Computed values

Formula & Space group & System & Theory & Ideal strength in tension [GPa] & Critical tensile strain ε$_c$ at peak stress [%] \\
\hline
NdThOs3Si3 & P4/nmm & along: 0 0 1 & r²SCAN & 3.9 & 10 \\